optB88-vdW//r2SCAN+rVV10 run on pristine W(110), reaction Hf(MeCp)2Me(OMe) → Hf(MeCp)2(OMe)* + Me* (Hf(MeCp)2Me(OMe) = methoxo(methyl)bis(methylcyclopentadienyl)hafnium) at a full inhibitor layer of butylphosphonic acid (bound by BuPO3H2 → PC4H10O3* + ½ H2; 5.4 per nm²), 1.48 nm² cell (remark: not checked against measurements; a surface atom is drawn up, over an unknown barrier; from a constrained structure, not a true saddle; its electronic state is in doubt; the inhibitors move aside, over an unknown barrier) finished: energy of the transition state with respect to the separated reactants = 10.97 eV, ΔE‡ (from the adsorbed state) = 11.79 eV, inhibitor-induced shift in transition-state energy (inhibited minus uninhibited surface, each at its best site) = 13.38 eV
optB88-vdW//r2SCAN+rVV10 run on pristine Ru(0001), reaction HfCl4 → HfCl3* + Cl* at a full inhibitor layer of 1,3-dimethylimidazol-2-ylidene (bound by IMe → C5H7N2* + ½ H2; 3.8 per nm²), 1.57 nm² cell (remark: not checked against measurements; an unconfirmed saddle) finished: energy of the transition state with respect to the separated reactants = 1.41 eV, ΔE‡ (from the adsorbed state) = 2.04 eV, inhibitor-induced shift in transition-state energy (inhibited minus uninhibited surface, each at its best site) = 3.65 eV
HSE06-D3(BJ)//r2SCAN+rVV10 run on OH-terminated amorphous SiO2 (4.1 OH nm⁻²), reaction WF6 → WF5* + F* at a full inhibitor layer of (dimethylamino)trimethylsilane (bound by SiMe3(NMe2) + H* → SiC3H9* + C2H7N; 2.8 per nm²), 1.45 nm² cell (remark: not checked against measurements; from a constrained structure, not a true saddle; includes a rearrangement of the surface; one patch of a glass that a learned potential made; the slab has a lower form) finished: energy of the transition state with respect to the separated reactants = 0.76 eV, ΔE‡ (from the adsorbed state) = 1.15 eV, inhibitor-induced shift in transition-state energy (inhibited minus uninhibited surface, each at its best site) = 0.33 eV
ωB97M-V//r2SCAN+rVV10 run on OH-terminated amorphous Al2O3 (7.2 OH nm⁻²), reaction O-H* + AlMe3 → O-AlMe2* + CH4 (AlMe3 = trimethylaluminium) at a full inhibitor layer of (dimethylamino)trimethylsilane (bound by SiMe3(NMe2) + H* → SiC3H9* + C2H7N; 2.7 per nm²), less one molecule per cell,, 1.11 nm² cell (remark: not checked against measurements; one patch of a glass that a learned potential made; the slab has a lower form) finished: energy of the transition state with respect to the separated reactants = -1.52 eV, ΔE‡ (from the adsorbed state) = 0.30 eV, inhibitor-induced shift in transition-state energy (inhibited minus uninhibited surface, each at its best site) = -0.19 eV, reaction energy with the products still adsorbed, referenced to the separated reactants = -3.71 eV, ΔE_rxn (separated reactants → separated products) = -3.44 eV
optB88-vdW//r2SCAN+rVV10 run on amorphous HfO2 with 6.7 OH per nm², reaction O-H* + HfCp2Cl2 → O-Hf(C5H5)2Cl* + HCl (HfCp2Cl2 = dichlorobis(cyclopentadienyl)hafnium) at a full inhibitor layer of acetic acid (bound by AcOH + OH* → C2H3O2* + H2O; 6.7 per nm²), less one molecule per cell,, 1.19 nm² cell (remark: not checked against measurements; a lower path may exist; a surface atom is drawn up, over an unknown barrier; an unconfirmed saddle; one patch of a glass that a learned potential made) finished: energy of the transition state with respect to the separated reactants = 0.97 eV, ΔE‡ (from the adsorbed state) = 1.94 eV, inhibitor-induced shift in transition-state energy (inhibited minus uninhibited surface, each at its best site) = 1.65 eV
rev-vdW-DF2//r2SCAN+rVV10 run on pristine Cu(111), reaction Hf(NMe2)4 → C8H23HfN4* + H* (by C-H scission; Hf(NMe2)4 = tetrakis(dimethylamido)hafnium) at a full inhibitor layer of (dimethylamino)dimethyl(octyl)silane (bound by SiMe2(nOct)(NMe2) → SiC12H28N* + ½ H2; 1.3 per nm²), 1.48 nm² cell (remark: not checked against measurements; an unconfirmed saddle; the inhibitors move aside, over an unknown barrier) finished: energy of the transition state with respect to the separated reactants = 0.64 eV, ΔE‡ (from the adsorbed state) = 1.32 eV
rev-vdW-DF2//r2SCAN+rVV10 run on wurtzite-type CoO(0001) surface with a bridging OH coverage of 5.7 nm⁻² (model of the native oxide of Co), reaction O-H* + MoOF4 → O-MoF4(OH)*, 1.40 nm² cell (remark: r2SCAN+rVV10 missed its lab check on barriers; a higher saddle may lie on the way; other bonds change too; this method nearly closes the oxide's gap) finished: energy of the transition state with respect to the separated reactants = -1.30 eV
r2SCAN+rVV10 run on NiAl(110) (clean surface), reaction MoO2Cl2 → MoO2Cl* + Cl*, 0.92 nm² cell (remark: this method missed its lab check on barriers; a higher saddle may lie on the way) finished: energy of the transition state with respect to the separated reactants = -2.53 eV
HSE06-D3(BJ)//r2SCAN+rVV10 run on a-Si3N4 slab terminated by NH2 (4.3 nm⁻²) and NH (4.3 nm⁻²), reaction N-H* + Ru(tmm)(CO)3 → N-Ru(CO)3(tmm·H)* (Ru(tmm)(CO)3 = tricarbonyl(trimethylenemethane)ruthenium) at a full inhibitor layer of benzotriazole (bound by benzotriazole + NH2* → C6H4N3* + NH3; 3.4 per nm²), 1.16 nm² cell (remark: not checked against measurements; a higher saddle may lie on the way; from a constrained structure, not a true saddle; its edge-sharing tetrahedra may be unusually reactive; one patch of a glass that a learned potential made; the slab has a lower form; the true top may be higher) finished: energy of the transition state with respect to the separated reactants = 2.55 eV, ΔE‡ (from the adsorbed state) = 3.18 eV, inhibitor-induced shift in transition-state energy (inhibited minus uninhibited surface, each at its best site) = 2.20 eV
rev-vdW-DF2//r2SCAN+rVV10 run on pristine Mo(110), reaction MoCl5 → MoCl4* + Cl* at a full inhibitor layer of butanoic acid (bound by nPrCOOH → C4H7O* + O* + ½ H2; 3.9 per nm²), less one molecule per cell,, 1.54 nm² cell (remark: not checked against measurements; other bonds change too) finished: energy of the transition state with respect to the separated reactants = -2.51 eV, reaction energy with the products still adsorbed, referenced to the separated reactants = -3.17 eV
rev-vdW-DF2//r2SCAN+rVV10 run on TiN(100) (clean surface), reaction [C2H6N]* + Mo(C6H6)2 → [C2H6N]Mo(C6H6)* + C6H6 at a full inhibitor layer of bis(dimethylamino)dimethylsilane (bound by SiMe2(NMe2)2 → SiC4H12N* + C2H6N*; 1.1 per nm²), 1.78 nm² cell (remark: not checked against measurements; a structure isn't fully relaxed; from a constrained structure, not a true saddle; the true top may be higher) finished: energy of the transition state with respect to the separated reactants = 1.51 eV
HSE06-D3(BJ)//r2SCAN+rVV10 run on OH-terminated amorphous InGaZnO4 (6.9 OH nm⁻²), reaction [C6H6N]* + HfCl4 → Cl* + [C6H6N]HfCl3 at a full inhibitor layer of aniline (bound by aniline + OH* → C6H6N* + H2O; 4.3 per nm²), less one molecule per cell,, 1.16 nm² cell (remark: not checked against measurements; from a constrained structure, not a true saddle; one patch of a glass that a learned potential made; the slab has a lower form) finished: energy of the transition state with respect to the separated reactants = -0.49 eV, ΔE‡ (from the adsorbed state) = 0.89 eV
PBE0-D3(BJ) on r2SCAN+rVV10 geometries run on hydrogenated amorphous silicon carbonitride (a-SiCN:H, 39 at.% H, Si36N22C28H54 cell), reaction Si-H + H2S → Si-SH + H2 of one molecule with one Si-H bond, at one 1.5 Å bond picked as typical, with the attacked Si bonded to 1 H, 1 N and 2 C, and the leaving H to 1 Si (remark: barely checked against measurements; the glass is a bond-switching model; probably about 0.2 eV too low, to judge by coupled cluster on molecules) finished: E(TS) − E(free molecule) − E(empty glass) = 1.70 eV, Ea (from the molecule's lowest state next to the bond) = 2.21 eV
ωB97M-V//r2SCAN+rVV10 run on hydroxylated wurtzite ZnO(0001) (5.6 bridging OH/nm²), reaction aniline → NHPh* + H* (by N-H scission), 1.08 nm² cell (remark: r2SCAN+rVV10 missed its lab check on barriers; the polar slab has an unscreened field) finished: energy of the transition state with respect to the separated reactants = -1.14 eV